Simulation summary

r²SCANh gives monoclinic La3 Li1 O9 Ti2 (P2_1/c) a calculated least direct gap of 4.44 eV, a calculated band gap with spin-orbit coupling of 4.42 eV, a density of 6.06 g/cm³ and an energy above competing phases of -13 meV/atom.
r²SCAN+rVV10 gives the (230) surface of Li3PS4 (Pmn21) a surface energy of 0.37 J/m².
r²SCAN predicts that CaCu2SiSeS3 (Cm) has a volume of 20.4 Å³ per atom.
DD-r²SCANH with spin-orbit coupling predicts that monoclinic O4 Y2 (C2/m) has a calculated band gap of 6.92 eV.
AMSET without the carriers' screening of phonons (r²SCAN's bands fitted to HSE06's, with spin-orbit coupling) gives monoclinic As1 Se2 (P2_1) a share of polar phonons in the pure crystal's scattering of holes at 600 K of 91 %, a ratio of the best axis's peak power factor with holes at 600 K by AMSET to the worst axis's at that doping of 1.6, a peak power factor with holes at 600 K by AMSET along the best axis of 10.9 μW/(cm K²), a conductivity with 10¹⁹ holes per cm³ at 600 K by AMSET of 10 S/cm and a mobility with 10¹⁹ holes per cm³ at 600 K by AMSET of 6 cm²/(V s).
r²SCAN+rVV10 predicts that triclinic Hg3 O6 W1 (P-1) has a net moment of 0.00 μB per atom.
derived from AMSET without the carriers' screening of phonons (r²SCAN's bands fitted to HSE06's, with spin-orbit coupling), and from the phonons' Boltzmann equation (r²SCAN+rVV10) predicts that AgHg2AlTe4 (I-42m) has a peak figure of merit with electrons at 600 K for the lattice scaled from 300 K of 0.57.
PBEsol, with the gap widened to HSE06's predicts that tetragonal ordered Mg0.5Zn0.5Se (P-4m2) (carriers: electrons) has an electronic permittivity with the gap widened to HSE06's of 5.0 and a static permittivity with the gap widened to HSE06's of 7.8.